Calculated properties

Task: estimate the HSE result for monoclinic Ta12MoO33 [C2].
Answer: total magnetic moment per atom 0.00 Bohr magnetons per atom

Task: estimate the r²SCAN result for tetragonal Y2AsO2 [P42/mnm].
Answer: total magnetic moment per atom 0.00 Bohr magnetons per atom

Q: What does r²SCAN give for rhombohedral CaMg2Ni9 [R-3m]?
A: The total magnetic moment per atom is 0.32 Bohr magnetons per atom.

Q: What does r²SCAN+U give for tetragonal V3O4 [I41md]?
A: The total magnetic moment per atom is 0.00 Bohr magnetons per atom.